Simulation summary

low-cristobalite SiO2(101) carrying 4.9 single silanol (≡Si–OH) sites per nm², etch step (*O)3SiH + HF(g) + H2O(g) → (*O)3SiF + H2(g) + H2O(g) (HF replacing H, with H2O as the proton's relay), 1.63 nm² surface cell by HSE06-D3(BJ)//r2SCAN+rVV10 with a ωB97M-V cluster correction (remark: not checked against measurements) -> coadsorption energy E_coads of both reactant molecules (negative = bound) -1.25 eV, ΔE_rxn with reactants and products at infinite separation -1.40 eV, final-state energy relative to the separated reactants (products still adsorbed) -2.13 eV, energy cost of releasing both volatile products from the surface into the gas phase 0.73 eV